compound  symmetry  method  result
monoclinic Al3O4F  Cc  r²SCAN  density of states effective mass for electrons 0.42 m0; Nc at room temperature 6.8e+18 cm⁻³; gap to the next-higher conduction band 2.67 eV; hole effective mass 3.6 m0; mdh* 3.6 m0; Nv at room temperature 1.7e+20 cm⁻³
monoclinic LaZn3Ge2  C2/m  r²SCAN  Ge 4s PDOS per atom integrated over occupied states 1.5; germanium 4s band centre (filled states only, Fermi level at zero) -9.11 eV; Ge 4p PDOS per atom integrated over occupied states 3.5; germanium 4p band centre (filled states only, Fermi level at zero) -3.48 eV